Relaxed structures from a DFT study of Ge on Pt's site at the 1/2⟨110⟩ 60° dislocation in Pt (Fm-3m)

They can include metastable forms and reference structures, such as a clean host or a free molecule. Learned potentials proposed many of the starting structures, and made any amorphous part.

The defect in the dipole's cell (GePt629), relaxed in PBEsol with the first 426 atoms held:
630
Lattice="42.2779 0 -0.6929 1.1936 27.1104 0.6847 0 0 8.3149" pbc="T T T"
Pt 19.886 1.14 -0.294
Pt 26.504 3.087 -0.287
Pt 40.86 10.074 -0.264
Pt 42.398 12.442 -0.335
Pt 14.929 1.365 -0.198
Pt 28.166 5.28 -0.194
Pt 23.306 5.441 -0.23
Pt 25.012 7.633 -0.173
Pt 39.349 7.726 -0.17
Pt 31.406 2.979 -0.138
Pt 41.211 3.319 -0.053
Pt 33.006 5.25 -0.098
Pt 37.839 5.403 -0.083
Pt 29.799 7.508 -0.136
Pt 34.577 7.553 -0.115
Pt 39.685 1.034 0.012
Pt 36.293 3.096 -0.031
Pt 20.491 14.74 0.061
Pt 6.497 8.136 0.16
Pt 19.104 19.406 0.208
Pt 3.283 10.302 0.276
Pt 1.832 7.935 0.397
Pt 19.376 26.111 0.375
Pt 3.902 3.552 0.641
Pt 0.425 5.613 0.55
Pt 2.385 1.282 0.67
Pt 5.384 5.79 0.67
Pt 7.409 1.505 0.841
Pt 42.799 23.824 0.782
Pt 22.359 1.022 1.047
Pt 17.409 1.259 1.143
Pt 24.053 3.176 1.091
Pt 40.049 12.33 1.115
Pt 41.607 14.702 1.062
Pt 12.444 1.446 1.191
Pt 19.124 3.394 1.151
Pt 9.064 3.68 1.159
Pt 30.59 5.237 1.244
Pt 25.738 5.352 1.16
Pt 20.866 5.542 1.173
Pt 15.929 5.752 1.247
Pt 27.405 7.556 1.227
Pt 22.625 7.728 1.214
Pt 41.734 7.829 1.162
Pt 38.498 9.97 1.181
Pt 33.849 3.011 1.324
Pt 14.135 3.605 1.255
Pt 35.419 5.313 1.308
Pt 40.266 5.507 1.277
Pt 10.762 5.854 1.346
Pt 32.19 7.507 1.269
Pt 36.963 7.631 1.253
Pt 17.899 7.949 1.26
Pt 13.284 8.148 1.343
Pt 24.306 9.941 1.27
Pt 19.616 10.17 1.302
Pt 37.2 0.908 1.405
Pt 42.171 1.156 1.377
Pt 38.747 3.204 1.353
Pt 8.763 8.133 1.436
Pt 14.958 10.408 1.369
Pt 21.236 12.392 1.36
Pt 16.558 12.638 1.411
Pt 2.049 26.11 1.411
Pt 7.009 26.345 1.436
Pt 10.299 10.499 1.458
Pt 11.866 12.784 1.473
Pt 18.149 14.861 1.467
Pt 13.451 15.044 1.499
Pt 8.742 15.061 1.545
Pt 19.773 17.083 1.526
Pt 15.062 17.283 1.539
Pt 10.327 17.362 1.539
Pt 7.154 19.589 1.536
Pt 3.893 21.74 1.505
Pt 8.726 21.892 1.52
Pt 5.439 24.047 1.453
Pt 5.625 10.413 1.583
Pt 7.17 12.741 1.56
Pt 4.032 14.919 1.631
Pt 5.595 17.263 1.58
Pt 2.381 19.417 1.591
Pt 16.719 19.502 1.596
Pt 11.931 19.631 1.558
Pt 13.566 21.857 1.617
Pt 10.327 24.161 1.561
Pt 4.186 8.041 1.68
Pt 0.937 10.184 1.742
Pt 2.468 12.557 1.679
Pt 0.869 17.07 1.684
Pt 18.426 21.693 1.653
Pt 20.14 23.853 1.695
Pt 15.229 24.049 1.711
Pt 21.849 25.993 1.715
Pt 11.971 26.372 1.709
Pt 16.908 26.219 1.792
Pt 2.878 5.714 1.933
Pt 1.406 3.435 2.005
Pt 4.893 1.414 2.082
Pt 41.839 25.987 2.124
Pt 6.46 3.672 2.175
Pt 42.273 19.314 2.337
Pt 42.398 12.442 2.437
Pt 19.886 1.14 2.478
Pt 9.943 1.492 2.474
Pt 26.504 3.087 2.484
Pt 21.594 3.28 2.498
Pt 23.306 5.441 2.541
Pt 40.859 10.074 2.507
Pt 14.929 1.365 2.573
Pt 31.406 2.979 2.634
Pt 16.637 3.508 2.587
Pt 28.166 5.28 2.577
Pt 18.411 5.65 2.59
Pt 8.079 5.824 2.644
Pt 29.799 7.508 2.636
Pt 25.012 7.633 2.599
Pt 39.349 7.726 2.602
Pt 20.252 7.835 2.617
Pt 36.293 3.096 2.741
Pt 41.211 3.319 2.719
Pt 11.615 3.668 2.662
Pt 33.006 5.25 2.674
Pt 37.839 5.403 2.688
Pt 13.394 5.828 2.683
Pt 34.577 7.553 2.657
Pt 15.576 8.061 2.684
Pt 21.955 10.049 2.667
Pt 17.285 10.295 2.717
Pt 39.685 1.034 2.783
Pt 11.017 8.177 2.773
Pt 12.629 10.482 2.798
Pt 18.898 12.518 2.77
Pt 14.214 12.732 2.826
Pt 20.491 14.74 2.833
Pt 2.986 23.939 2.84
Pt 4.534 26.236 2.789
Pt 6.497 8.136 2.932
Pt 7.97 10.47 2.898
Pt 9.519 12.784 2.899
Pt 15.803 14.967 2.87
Pt 11.096 15.078 2.904
Pt 17.423 17.193 2.923
Pt 7.96 17.331 2.938
Pt 12.695 17.344 2.923
Pt 4.767 19.512 2.939
Pt 9.541 19.634 2.925
Pt 1.466 21.637 2.916
Pt 6.312 21.83 2.886
Pt 11.142 21.902 2.95
Pt 7.883 24.131 2.87
Pt 9.486 26.403 2.935
Pt 3.283 10.302 3.048
Pt 4.817 12.664 3.001
Pt 6.387 15.004 2.968
Pt 3.231 17.173 3.01
Pt 19.104 19.406 2.98
Pt 14.325 19.58 2.967
Pt 15.994 21.783 3.035
Pt 12.779 24.121 3.044
Pt 1.679 14.814 3.077
Pt 17.681 23.958 3.103
Pt 19.376 26.111 3.147
Pt 1.832 7.935 3.169
Pt 14.443 26.308 3.173
Pt 0.425 5.613 3.322
Pt 2.385 1.282 3.441
Pt 3.902 3.552 3.412
Pt 5.385 5.79 3.442
Pt 7.409 1.505 3.613
Pt 42.799 23.824 3.553
Pt 22.359 1.022 3.818
Pt 41.607 14.702 3.833
Pt 17.409 1.259 3.915
Pt 24.053 3.176 3.863
Pt 19.124 3.394 3.923
Pt 9.064 3.68 3.931
Pt 25.738 5.352 3.931
Pt 20.866 5.543 3.944
Pt 41.734 7.829 3.933
Pt 40.049 12.33 3.886
Pt 12.444 1.446 3.963
Pt 14.135 3.605 4.027
Pt 30.59 5.237 4.016
Pt 40.266 5.507 4.048
Pt 15.929 5.752 4.018
Pt 32.19 7.507 4.04
Pt 27.405 7.556 3.998
Pt 36.963 7.631 4.025
Pt 22.625 7.728 3.986
Pt 17.9 7.949 4.032
Pt 24.306 9.941 4.042
Pt 38.498 9.97 3.953
Pt 42.171 1.156 4.149
Pt 33.849 3.011 4.096
Pt 38.747 3.204 4.125
Pt 35.419 5.313 4.079
Pt 10.763 5.854 4.118
Pt 13.284 8.148 4.114
Pt 19.616 10.17 4.074
Pt 14.958 10.408 4.14
Pt 21.236 12.392 4.132
Pt 37.2 0.908 4.177
Pt 8.763 8.133 4.208
Pt 10.299 10.499 4.23
Pt 16.558 12.638 4.183
Pt 11.866 12.784 4.245
Pt 18.149 14.861 4.239
Pt 5.439 24.047 4.225
Pt 2.049 26.11 4.182
Pt 7.009 26.345 4.208
Pt 7.17 12.741 4.331
Pt 13.451 15.044 4.271
Pt 8.742 15.061 4.316
Pt 19.773 17.083 4.298
Pt 15.062 17.283 4.311
Pt 10.327 17.362 4.311
Pt 7.153 19.589 4.308
Pt 11.931 19.631 4.33
Pt 3.893 21.74 4.277
Pt 8.726 21.892 4.292
Pt 10.327 24.161 4.332
Pt 5.625 10.413 4.355
Pt 2.468 12.557 4.45
Pt 4.032 14.919 4.403
Pt 5.595 17.263 4.352
Pt 2.381 19.417 4.362
Pt 16.719 19.502 4.367
Pt 18.426 21.693 4.425
Pt 13.566 21.857 4.389
Pt 4.186 8.041 4.452
Pt 0.937 10.184 4.514
Pt 0.869 17.07 4.456
Pt 20.14 23.853 4.467
Pt 15.229 24.049 4.482
Pt 21.849 25.992 4.487
Pt 11.971 26.372 4.48
Pt 16.908 26.219 4.564
Pt 2.878 5.714 4.705
Pt 1.406 3.435 4.777
Pt 4.894 1.414 4.854
Pt 6.46 3.672 4.947
Pt 41.839 25.987 4.895
Pt 42.273 19.314 5.109
Pt 19.886 1.14 5.25
Pt 9.943 1.492 5.246
Pt 42.398 12.442 5.208
Pt 14.929 1.365 5.345
Pt 26.504 3.087 5.256
Pt 21.594 3.28 5.27
Pt 28.166 5.28 5.349
Pt 23.306 5.441 5.313
Pt 40.859 10.074 5.279
Pt 31.406 2.979 5.406
Pt 16.638 3.508 5.359
Pt 11.615 3.668 5.433
Pt 33.006 5.25 5.445
Pt 18.412 5.65 5.362
Pt 8.079 5.824 5.416
Pt 29.799 7.508 5.408
Pt 25.012 7.633 5.37
Pt 34.577 7.553 5.428
Pt 39.349 7.726 5.373
Pt 20.252 7.835 5.389
Pt 21.955 10.049 5.439
Pt 36.293 3.096 5.513
Pt 41.211 3.319 5.491
Pt 37.839 5.403 5.46
Pt 13.394 5.828 5.455
Pt 15.576 8.061 5.456
Pt 11.017 8.177 5.545
Pt 17.285 10.295 5.489
Pt 18.898 12.518 5.542
Pt 39.685 1.034 5.555
Pt 12.629 10.482 5.569
Pt 14.214 12.732 5.597
Pt 20.491 14.74 5.604
Pt 15.803 14.967 5.641
Pt 2.986 23.939 5.612
Pt 7.883 24.131 5.642
Pt 4.534 26.236 5.56
Pt 6.497 8.136 5.703
Pt 7.97 10.47 5.67
Pt 9.519 12.784 5.67
Pt 6.387 15.004 5.739
Pt 11.096 15.078 5.675
Pt 17.423 17.193 5.695
Pt 7.96 17.331 5.71
Pt 12.695 17.344 5.695
Pt 4.767 19.512 5.711
Pt 9.541 19.634 5.697
Pt 14.325 19.58 5.739
Pt 1.465 21.637 5.688
Pt 6.312 21.83 5.658
Pt 11.142 21.902 5.722
Pt 9.486 26.403 5.706
Pt 3.283 10.302 5.819
Pt 4.817 12.664 5.772
Pt 1.679 14.814 5.848
Pt 3.231 17.173 5.782
Pt 19.104 19.406 5.751
Pt 15.994 21.783 5.807
Pt 12.779 24.121 5.815
Pt 1.832 7.935 5.94
Pt 17.68 23.958 5.875
Pt 19.376 26.111 5.919
Pt 14.443 26.308 5.944
Pt 0.425 5.613 6.093
Pt 2.385 1.282 6.213
Pt 3.902 3.552 6.184
Pt 5.385 5.79 6.213
Pt 42.799 23.824 6.325
Pt 7.409 1.505 6.384
Pt 22.359 1.022 6.59
Pt 24.053 3.176 6.634
Pt 41.607 14.702 6.605
Pt 17.409 1.259 6.687
Pt 12.444 1.446 6.735
Pt 19.124 3.394 6.695
Pt 9.064 3.68 6.702
Pt 25.738 5.352 6.703
Pt 20.866 5.543 6.716
Pt 41.734 7.829 6.705
Pt 38.498 9.97 6.725
Pt 40.049 12.33 6.658
Pt 14.135 3.605 6.798
Pt 30.59 5.237 6.788
Pt 40.266 5.507 6.82
Pt 15.929 5.752 6.79
Pt 32.19 7.507 6.812
Pt 27.405 7.556 6.77
Pt 36.963 7.631 6.797
Pt 22.625 7.728 6.758
Pt 17.9 7.949 6.803
Pt 24.306 9.941 6.814
Pt 19.616 10.17 6.846
Pt 37.2 0.908 6.948
Pt 42.171 1.156 6.921
Pt 33.849 3.011 6.867
Pt 38.747 3.204 6.897
Pt 35.419 5.313 6.851
Pt 10.762 5.854 6.889
Pt 13.284 8.148 6.886
Pt 14.958 10.408 6.912
Pt 21.236 12.392 6.904
Pt 8.763 8.133 6.98
Pt 10.299 10.499 7.002
Pt 16.558 12.638 6.954
Pt 11.866 12.784 7.017
Pt 18.149 14.861 7.011
Pt 13.451 15.044 7.042
Pt 3.893 21.74 7.048
Pt 5.439 24.047 6.996
Pt 2.049 26.11 6.954
Pt 7.009 26.345 6.979
Pt 5.625 10.413 7.126
Pt 7.17 12.741 7.103
Pt 8.742 15.061 7.088
Pt 19.773 17.083 7.07
Pt 5.595 17.263 7.123
Pt 15.062 17.283 7.083
Pt 10.327 17.362 7.083
Pt 2.381 19.417 7.134
Pt 16.719 19.502 7.139
Pt 7.153 19.589 7.08
Pt 11.931 19.631 7.101
Pt 8.726 21.892 7.063
Pt 10.327 24.161 7.104
Pt 4.186 8.041 7.224
Pt 2.468 12.557 7.222
Pt 4.032 14.919 7.174
Pt 0.869 17.07 7.227
Pt 18.426 21.693 7.196
Pt 13.566 21.857 7.16
Pt 20.14 23.853 7.239
Pt 0.937 10.184 7.286
Pt 15.229 24.049 7.254
Pt 21.849 25.992 7.259
Pt 16.908 26.219 7.336
Pt 11.971 26.372 7.252
Pt 1.406 3.435 7.549
Pt 2.878 5.714 7.477
Pt 4.893 1.414 7.625
Pt 6.46 3.672 7.718
Pt 41.839 25.987 7.667
Pt 42.273 19.314 7.88
Pt 9.943 1.492 8.018
Pt 21.594 3.28 8.042
Pt 16.637 3.508 8.131
Pt 18.411 5.65 8.134
Pt 11.615 3.668 8.205
Pt 8.079 5.824 8.187
Pt 13.393 5.828 8.227
Pt 20.252 7.835 8.16
Pt 15.576 8.061 8.227
Pt 21.955 10.049 8.211
Pt 11.017 8.177 8.317
Pt 17.285 10.295 8.261
Pt 12.629 10.482 8.341
Pt 18.898 12.518 8.314
Pt 4.533 26.236 8.332
Pt 7.97 10.47 8.442
Pt 14.214 12.732 8.369
Pt 9.519 12.784 8.442
Pt 15.803 14.967 8.413
Pt 11.096 15.078 8.447
Pt 6.312 21.83 8.429
Pt 2.986 23.939 8.384
Pt 7.883 24.131 8.414
Pt 4.817 12.664 8.544
Pt 6.387 15.004 8.511
Pt 17.423 17.193 8.467
Pt 7.96 17.331 8.482
Pt 12.695 17.344 8.467
Pt 4.767 19.512 8.483
Pt 9.541 19.634 8.468
Pt 14.325 19.58 8.511
Pt 1.465 21.637 8.46
Pt 11.142 21.902 8.493
Pt 9.485 26.403 8.478
Pt 1.679 14.814 8.62
Pt 3.231 17.173 8.554
Pt 15.994 21.783 8.578
Pt 17.68 23.958 8.647
Pt 12.779 24.121 8.587
Pt 14.443 26.308 8.716
Pt 24.827 0.916 -0.365
Pt 29.764 0.763 -0.276
Pt 39.259 14.59 -0.261
Pt 36.134 9.881 -0.161
Pt 37.697 12.228 -0.213
Pt 31.403 9.78 -0.119
Pt 26.668 9.851 -0.117
Pt 28.28 12.096 -0.078
Pt 32.987 12.084 -0.128
Pt 29.866 14.368 -0.056
Pt 34.558 14.405 -0.144
Pt 31.417 16.682 -0.064
Pt 34.724 0.799 -0.012
Pt 23.577 12.272 -0.045
Pt 25.168 14.496 0.011
Pt 32.878 19.018 -0.046
Pt 26.77 16.728 0.054
Pt 22.112 16.963 0.12
Pt 28.471 18.993 0.074
Pt 31.013 21.254 0.078
Pt 23.83 19.183 0.163
Pt 25.8 21.38 0.186
Pt 27.6 23.535 0.183
Pt 29.296 25.686 0.245
Pt 20.867 21.591 0.25
Pt 32.678 23.458 0.281
Pt 22.612 23.738 0.272
Pt 24.327 25.875 0.281
Pt 34.326 25.641 0.589
Pt 36.344 21.348 0.759
Pt 37.831 23.591 0.782
Pt 39.349 25.863 0.752
Pt 41.305 21.53 0.87
Pt 27.293 0.825 1.031
Pt 39.89 19.21 1.012
Pt 38.44 16.848 1.136
Pt 28.955 3.015 1.155
Pt 35.343 12.139 1.221
Pt 36.909 14.486 1.188
Pt 35.198 19.007 1.232
Pt 32.245 0.737 1.264
Pt 29.034 9.794 1.27
Pt 33.77 9.81 1.252
Pt 30.633 12.061 1.285
Pt 25.925 12.167 1.323
Pt 32.211 14.35 1.288
Pt 33.746 16.673 1.279
Pt 27.514 14.403 1.366
Pt 22.829 14.615 1.423
Pt 29.094 16.649 1.395
Pt 30.683 18.941 1.436
Pt 24.441 16.84 1.478
Pt 26.147 19.07 1.518
Pt 28.344 21.303 1.525
Pt 30.115 23.459 1.547
Pt 21.478 19.297 1.579
Pt 33.665 21.314 1.587
Pt 23.32 21.482 1.607
Pt 25.096 23.625 1.612
Pt 26.807 25.77 1.63
Pt 31.787 25.64 1.735
Pt 35.274 23.473 2.026
Pt 36.838 25.73 2.112
Pt 40.325 23.708 2.187
Pt 38.85 21.43 2.257
Pt 24.827 0.916 2.406
Pt 40.789 16.962 2.444
Pt 29.763 0.762 2.496
Pt 39.259 14.591 2.511
Pt 37.528 19.107 2.485
Pt 36.135 9.88 2.611
Pt 32.989 12.068 2.644
Pt 37.697 12.228 2.559
Pt 34.558 14.4 2.626
Pt 36.093 16.737 2.6
Pt 31.402 9.774 2.653
Pt 26.667 9.853 2.654
Pt 28.277 12.093 2.693
Pt 23.578 12.273 2.726
Pt 29.863 14.345 2.716
Pt 31.428 16.619 2.726
Pt 34.721 0.797 2.759
Pt 25.169 14.498 2.783
Pt 26.765 16.729 2.829
Pt 32.946 18.998 2.752
Pt 30.99 21.267 2.846
Pt 22.113 16.963 2.893
Pt 28.432 18.979 2.858
Pt 23.832 19.185 2.942
Pt 25.801 21.378 2.955
Pt 20.865 21.59 3.022
Pt 27.596 23.525 2.951
Pt 22.61 23.739 3.043
Pt 29.29 25.686 3.021
Pt 32.665 23.45 3.059
Pt 24.326 25.875 3.053
Pt 34.317 25.635 3.359
Pt 36.349 21.349 3.531
Pt 39.347 25.863 3.523
Pt 41.306 21.53 3.641
Pt 37.83 23.592 3.553
Pt 27.293 0.826 3.802
Pt 39.889 19.21 3.782
Pt 28.955 3.016 3.927
Pt 38.439 16.847 3.907
Pt 32.245 0.737 4.035
Pt 29.034 9.794 4.042
Pt 33.77 9.809 4.026
Pt 35.342 12.14 3.993
Pt 36.909 14.485 3.958
Pt 35.215 19.004 4.019
Pt 30.633 12.057 4.06
Pt 25.925 12.168 4.095
Pt 32.214 14.34 4.055
Pt 27.514 14.406 4.139
Pt 33.752 16.673 4.061
Pt 22.829 14.617 4.195
Pt 29.095 16.652 4.169
Pt 30.697 18.928 4.167
Pt 24.447 16.845 4.253
Pt 26.178 19.079 4.305
Pt 21.48 19.298 4.349
Pt 28.34 21.299 4.293
Pt 30.112 23.45 4.325
Pt 33.689 21.309 4.352
Pt 23.321 21.484 4.379
Pt 25.096 23.627 4.383
Pt 26.807 25.771 4.401
Pt 31.786 25.638 4.506
Pt 35.279 23.476 4.798
Pt 36.841 25.732 4.883
Pt 38.856 21.428 5.029
Pt 40.327 23.708 4.958
Pt 24.828 0.916 5.178
Pt 40.789 16.961 5.215
Pt 29.764 0.763 5.267
Pt 37.697 12.228 5.33
Pt 39.259 14.59 5.282
Pt 37.534 19.104 5.263
Pt 31.403 9.778 5.426
Pt 26.667 9.852 5.425
Pt 36.134 9.881 5.383
Pt 32.987 12.08 5.419
Pt 34.557 14.403 5.398
Pt 36.099 16.737 5.372
Pt 34.725 0.799 5.53
Pt 28.279 12.096 5.465
Pt 23.577 12.272 5.497
Pt 29.865 14.36 5.488
Pt 31.426 16.651 5.504
Pt 25.168 14.497 5.553
Pt 26.778 16.734 5.603
Pt 32.887 19.013 5.556
Pt 31.048 21.24 5.603
Pt 22.114 16.965 5.664
Pt 28.536 19.005 5.677
Pt 23.837 19.186 5.711
Pt 25.803 21.385 5.727
Pt 27.602 23.535 5.719
Pt 20.867 21.591 5.793
Pt 32.68 23.457 5.829
Pt 22.613 23.739 5.816
Pt 29.297 25.684 5.793
Pt 24.327 25.876 5.825
Pt 34.327 25.642 6.131
Pt 36.359 21.347 6.302
Pt 37.837 23.593 6.323
Pt 39.351 25.863 6.295
Pt 41.307 21.53 6.413
Pt 27.294 0.827 6.574
Pt 39.893 19.209 6.556
Pt 28.955 3.016 6.698
Pt 36.909 14.485 6.73
Pt 38.441 16.847 6.68
Pt 32.248 0.739 6.807
Pt 29.035 9.796 6.813
Pt 33.769 9.812 6.797
Pt 30.633 12.068 6.831
Pt 35.343 12.142 6.765
Pt 32.208 14.369 6.833
Pt 33.757 16.677 6.828
Pt 35.199 19.009 6.782
Pt 25.923 12.162 6.866
Pt 27.509 14.395 6.909
Pt 29.103 16.662 6.939
Pt 22.829 14.616 6.966
Pt 24.446 16.841 7.021
Ge 30.685 19.077 6.984
Pt 26.172 19.074 7.058
Pt 21.477 19.298 7.121
Pt 28.319 21.335 7.073
Pt 33.696 21.324 7.131
Pt 23.322 21.483 7.15
Pt 30.133 23.448 7.089
Pt 25.101 23.627 7.155
Pt 26.809 25.773 7.173
Pt 31.793 25.642 7.277
Pt 35.289 23.48 7.569
Pt 40.327 23.708 7.731
Pt 36.845 25.733 7.655
Pt 38.854 21.428 7.802
Pt 40.79 16.961 7.988
Pt 37.527 19.108 8.031
Pt 36.098 16.739 8.145
